Calculated properties

With LDA+U, we obtain for Sr3Fe2O5 (Immm) (at a pressure of 6 GPa) a net moment of 0.8 μB/atom.